* monoclinic MnScSe3 in No. 12: r2SCAN meta-GGA shortest Mn–Se distance 2.49 Å, shortest Sc–Se distance 2.66 Å
* hexagonal La3Mg2Pt3 in No. 193: r2SCAN meta-GGA n(La 5d) per atom summed over filled states 2.3, occupied La 5d band centre relative to E_F -2.43 eV, n(La 4f) per atom summed over filled states 0.2, occupied La 4f band centre relative to E_F -2.28 eV, n(Pt 5d) per atom summed over filled states 9.0, occupied Pt 5d band centre relative to E_F -3.39 eV